{"formula": "La4RuIn", "sg": "F-43m", "xc": "r2SCAN", "minimum lanthanum–ruthenium bond distance d_min [Å]": 2.84, "minimum In–In interatomic distance [Å]": 3.20, "minimum lanthanum–indium bond distance d_min [Å]": 3.45}
{"formula": "Tl2V3Br8", "sg": "C2/m", "xc": "r²SCAN+U+rVV10", "minimum vanadium–bromine bond distance d_min [Å]": 2.63, "minimum thallium–bromine bond distance d_min [Å]": 3.20}